Computed values

At the harmonic transition-state theory on r²SCAN+rVV10//rev-vdW-DF2 level, the dissociation of adsorbed Hf(NH3)F3 into adsorbed Hf(NH2)F3 and H on the Hf/N-terminated HfN(100) surface (remark: the same calculation in rev-vdW-DF2 missed its lab check on barriers; the barrier may be too low, as DFT didn't follow the whole path) shows a decadic logarithm of the forward rate coefficient in s⁻¹ at 200 °C of 12.8, a decadic logarithm of the forward rate coefficient in s⁻¹ at 300 °C of 12.7, a decadic logarithm of the forward rate coefficient in s⁻¹ at 400 °C of 12.6 and a log10 of the reverse reaction rate per site in s⁻¹ at unit coverages and 300 °C of -2.7.

According to harmonic transition-state theory on rev-vdW-DF2, the reaction Mo((CH3)3CN)2(N(CH3)2)2* → Mo((CH3)3CN)(N(CH3)2)2* + (CH3)3CN* on Mo(110) precovered with 24.0 B per nm² (surface cell area 1.75 nm²) (remark: this method missed its lab check on clean surfaces' barriers; the saddle has no imaginary mode on a rigid slab; the surface itself rearranges; the search may have missed a lower arrangement of the layer; DFT didn't follow the whole path; may be too fast, as any rise to the separated fragments isn't counted) has a decadic logarithm of the forward rate coefficient in s⁻¹ at 200 °C of 0.7, a decadic logarithm of the forward rate coefficient in s⁻¹ at 300 °C of 3.0, a decadic logarithm of the forward rate coefficient in s⁻¹ at 400 °C of 4.6 and a log10 of the fraction of gas-phase collisions with the surface that lead to reaction at 300 °C of 0.0.

At the harmonic transition-state theory on optB88-vdW//rev-vdW-DF2 level, the surface reaction Al(Me-amd)(C2H5)* ⟶ Al(C2H5)* + Me-amd* on an Al-terminated NiAl(100) slab (Me-amd: N,N'-dimethylacetamidinate) (remark: the same calculation in rev-vdW-DF2 missed its lab check on barriers) shows a decadic logarithm of the forward rate coefficient in s⁻¹ at 200 °C of 4.8, a decadic logarithm of the forward rate coefficient in s⁻¹ at 300 °C of 6.4, a decadic logarithm of the forward rate coefficient in s⁻¹ at 400 °C of 7.6 and a log10 of the reverse reaction rate per site in s⁻¹ at unit coverages and 300 °C of 4.4.

At the harmonic transition-state theory on RPBE//rev-vdW-DF2 level, the reaction Si3H8* → SiH3SiH2SiH2* + H* on Si-terminated tetragonal MoSi2(112) precovered with 3.6 (Cp) per nm² (surface cell area 1.65 nm²) (remark: the layer rearranges into a higher form than its reference, and a lower one may exist; the search may have missed a lower arrangement of the layer; the reactant is unbound in this method, so this means little) shows a decadic logarithm of the forward rate coefficient in s⁻¹ at 200 °C of -5.7, a decadic logarithm of the forward rate coefficient in s⁻¹ at 300 °C of -2.6 and a decadic logarithm of the forward rate coefficient in s⁻¹ at 400 °C of -0.5.

According to harmonic transition-state theory on RPBE//rev-vdW-DF2, the reaction Ir(C2H4)2(Cp)* → Ir(C2H4)(Cp)* + C2H4* on Ir(211) precovered with 7.7 O per nm² (1.82 nm² cell) (remark: may be too fast, as any rise to the separated fragments isn't counted) has a decadic logarithm of the forward rate coefficient in s⁻¹ at 200 °C of 5.1, a decadic logarithm of the forward rate coefficient in s⁻¹ at 300 °C of 6.6, a decadic logarithm of the forward rate coefficient in s⁻¹ at 400 °C of 7.6 and a log10 γ (reaction probability per gas-phase collision with the surface, no blocking by the layer, 300 °C) of -10.4.

According to harmonic transition-state theory on r²SCAN+rVV10//rev-vdW-DF2, the dissociation of adsorbed CH3C(CH)C(CH2)CH3 into adsorbed CH3C(CH)C(CH)CH3 and H on the Al/Ru-terminated RuAl(110) surface (remark: the same calculation in rev-vdW-DF2 missed its lab check on barriers; the slab's lower magnetic state isn't used) has a decadic logarithm of the forward rate coefficient in s⁻¹ at 200 °C of 9.6, a decadic logarithm of the forward rate coefficient in s⁻¹ at 300 °C of 10.2, a decadic logarithm of the forward rate coefficient in s⁻¹ at 400 °C of 10.6 and a log10 of the reverse reaction rate per site in s⁻¹ at unit coverages and 300 °C of 5.5.

According to harmonic transition-state theory on RPBE//rev-vdW-DF2, CH3NCCH2* → CH2CNCH2* + H*, Al/Cu-terminated η2-CuAl(001), axes b < c < a (remark: the barrier may be too low, as DFT didn't follow the whole path) has a decadic logarithm of the forward rate coefficient in s⁻¹ at 200 °C of -3.2, a decadic logarithm of the forward rate coefficient in s⁻¹ at 300 °C of -0.4, a decadic logarithm of the forward rate coefficient in s⁻¹ at 400 °C of 1.6, a log10 of the reverse reaction rate per site in s⁻¹ at unit coverages and 300 °C of 5.2 and a log10 of the fraction of gas-phase collisions with the surface that lead to reaction at 300 °C of -4.2.

According to harmonic transition-state theory on r²SCAN+rVV10//rev-vdW-DF2, the reaction Ni(CH2CHCH2)(Cp)* → Ni(CH2CHCH)(Cp)* + H* on Si-terminated NiSi2(111) precovered with 15.6 Ni per nm² (surface cell area 1.15 nm²) (remark: the same calculation in rev-vdW-DF2 missed its lab check on clean surfaces' barriers; may be too fast, as any rise to the separated fragments isn't counted) has a decadic logarithm of the forward rate coefficient in s⁻¹ at 200 °C of 2.9, a decadic logarithm of the forward rate coefficient in s⁻¹ at 300 °C of 4.6, a decadic logarithm of the forward rate coefficient in s⁻¹ at 400 °C of 5.9 and a log10 of the fraction of gas-phase collisions with the surface that lead to reaction at 300 °C of 0.0.

According to harmonic transition-state theory on RPBE//rev-vdW-DF2, the dissociation of adsorbed CHCCHCHCHCC into adsorbed CCCHCHCHCC and H on Rh(100) has a decadic logarithm of the forward rate coefficient in s⁻¹ at 200 °C of 4.1, a decadic logarithm of the forward rate coefficient in s⁻¹ at 300 °C of 5.7, a decadic logarithm of the forward rate coefficient in s⁻¹ at 400 °C of 6.8 and a log10 of the reverse reaction rate per site in s⁻¹ at unit coverages and 300 °C of 7.3.

At the harmonic transition-state theory on optB88-vdW//rev-vdW-DF2 level, the reaction cyclo[C(CH3)CH2CH2CHCH]* → MeCpH* + H* on Al-terminated D023-ZrAl3(110) (MeCpH: 1-methylcyclopentadiene) (remark: the same calculation in rev-vdW-DF2 missed its lab check on barriers) shows a decadic logarithm of the forward rate coefficient in s⁻¹ at 200 °C of 1.6, a decadic logarithm of the forward rate coefficient in s⁻¹ at 300 °C of 3.6, a decadic logarithm of the forward rate coefficient in s⁻¹ at 400 °C of 5.1 and a log10 of the reverse reaction rate per site in s⁻¹ at unit coverages and 300 °C of 5.3.

According to harmonic transition-state theory on r²SCAN+rVV10//rev-vdW-DF2, the dissociation of adsorbed CH3CCH2 into adsorbed CH3CCH and H on Ni/Si-terminated NiSi(010) (b < a < c setting) (remark: the same calculation in rev-vdW-DF2 missed its lab check on barriers) has a decadic logarithm of the forward rate coefficient in s⁻¹ at 200 °C of 6.9, a decadic logarithm of the forward rate coefficient in s⁻¹ at 300 °C of 8.0, a decadic logarithm of the forward rate coefficient in s⁻¹ at 400 °C of 8.8 and a log10 of the reverse reaction rate per site in s⁻¹ at unit coverages and 300 °C of 4.6.

At the harmonic transition-state theory on r²SCAN+rVV10//rev-vdW-DF2 level, the dissociation of adsorbed SiClOCH(CH3)2 into adsorbed SiOCH(CH3)2 and Cl on the Si/Ti-terminated Ti5Si3(0001) surface (remark: the same calculation in rev-vdW-DF2 missed its lab check on barriers; run without spin, with rev-vdW-DF2's change with spin added; the program warned about an electronic state; the barrier may be far too high, as the top wasn't joined to the reactant; no saddle, as the path falls straight to the products) shows a decadic logarithm of the forward rate coefficient in s⁻¹ at 200 °C of 2.6, a decadic logarithm of the forward rate coefficient in s⁻¹ at 300 °C of 4.4, a decadic logarithm of the forward rate coefficient in s⁻¹ at 400 °C of 5.7 and a log10 of the reverse reaction rate per site in s⁻¹ at unit coverages and 300 °C of -3.0.

At the harmonic transition-state theory on RPBE//rev-vdW-DF2 level, the reaction Ru(EtCp)2* + O* → Ru(EtCp)* + cyclo[C(CH2CH3)(O)CHCHCHCH]* on Ru(10-15) precovered with 5.9 O per nm² (1.69 nm² cell) (remark: the layer rearranges into a higher form than its reference, and a lower one may exist; an adsorbate's ring lies on the surface, and has nearly left its metal; an adsorbed state may be short-lived; the search may have missed a lower arrangement of the layer; only an estimate, as no saddle converged; may be too fast, as any rise to the separated fragments isn't counted) shows a log10 k_fwd (s⁻¹ per site, unit coverages) at 200 °C of -5.3, a log10 k_fwd (s⁻¹ per site, unit coverages) at 300 °C of -1.9 and a log10 k_fwd (s⁻¹ per site, unit coverages) at 400 °C of 0.6.

At the harmonic transition-state theory on optB88-vdW//rev-vdW-DF2 level, the decomposition of surface-bound TaI5 to surface-bound TaI4 and I on Si-terminated TaSi2(10-12) bearing an I precoverage of 6.5 per nm² (surface cell area 1.53 nm²) (remark: the same calculation in rev-vdW-DF2 missed its lab check on clean surfaces' barriers; the surface itself rearranges; an adsorbed state may be short-lived; it may split as it lands; the search may have missed a lower arrangement of the layer; the barrier may be too low, as DFT didn't follow the whole path; may be too fast, as any rise to the separated fragments isn't counted) shows a decadic logarithm of the forward rate coefficient in s⁻¹ at 200 °C of 0.2, a decadic logarithm of the forward rate coefficient in s⁻¹ at 300 °C of 2.5 and a decadic logarithm of the forward rate coefficient in s⁻¹ at 400 °C of 4.0.

According to harmonic transition-state theory on rev-vdW-DF2, CH3O_ads → HCHO_ads + H_ads on silicon-terminated Mo5Si3(110) (remark: this method missed its lab check on barriers) has a decadic logarithm of the forward rate coefficient in s⁻¹ at 200 °C of -1.6, a decadic logarithm of the forward rate coefficient in s⁻¹ at 300 °C of 0.9, a decadic logarithm of the forward rate coefficient in s⁻¹ at 400 °C of 2.7 and a log10 of the reverse reaction rate per site in s⁻¹ at unit coverages and 300 °C of 0.9.

At the harmonic transition-state theory on r²SCAN+rVV10//rev-vdW-DF2 level, the elementary step Al(CH3)2Cl* → Al(CH3)2* + Cl* on Al3Sc(111) (Al/Sc termination, I precoverage 5.2 nm⁻²) (surface cell area 1.16 nm²) (remark: the same calculation in rev-vdW-DF2 missed its lab check on clean surfaces' barriers; the layer rearranges into a higher form than its reference, and a lower one may exist; the saddle has no imaginary mode on a rigid slab; may be too fast, as any rise to the separated fragments isn't counted) shows a decadic logarithm of the forward rate coefficient in s⁻¹ at 200 °C of 7.4, a decadic logarithm of the forward rate coefficient in s⁻¹ at 300 °C of 8.2 and a decadic logarithm of the forward rate coefficient in s⁻¹ at 400 °C of 8.8.